Simulation summary

Compound & Space group & Theory & Result \\
\hline
cubic TmHg & #221 & r2SCAN & magnetic moment 0.75 μB per atom \\
tetragonal W₂Mo & #139 & rSCAN & electronic density of states near the Fermi level (within about 0.2 eV) 0.476 states/eV per atom; mean Fermi velocity ⟨vF⟩ 7.654 10⁵ m/s \\